- Pb6STe2Se3 (C2/m, monoclinic): hybrid DFT (HSE06) formation energy referenced to the C2/m phases of Pb6STe5 and Pb6SSe5 3.155 meV per atom